First-principles data

According to optB88-vdW//rev-vdW-DF2, the reaction MoOF4(g) + 5/2 SiH(CH3)3(g) → Mo(s) + 2 SiF(CH3)3(g) + 1/2 SiF4(g) + CO(g) + 5/2 H2(g) + 1/2 CH4(g) (remark: this method missed its lab check, putting depositions too far uphill) has a ZPE-uncorrected reaction energy (electronic energies only) of -1.63 eV, a reaction free energy at 200 °C with each gas at 1 bar of -3.62 eV, a reaction free energy at 300 °C with each gas at 1 bar of -3.97 eV and a reaction free energy at 400 °C with each gas at 1 bar of -4.33 eV.

According to optB88-vdW//rev-vdW-DF2, the reaction 5/2 AlH3(N(CH3)3)(g) + 1/2 [RuF5]2(g) → Ru(s) + 5/2 AlHF2(g) + 5/2 N(CH3)3(g) + 5/2 H2(g) (remark: this method missed its lab check, putting depositions too far uphill) has a ZPE-uncorrected reaction energy (electronic energies only) of -8.72 eV, a reaction free energy at 200 °C with each gas at 1 bar of -12.01 eV, a reaction free energy at 300 °C with each gas at 1 bar of -12.64 eV and a reaction free energy at 400 °C with each gas at 1 bar of -13.26 eV.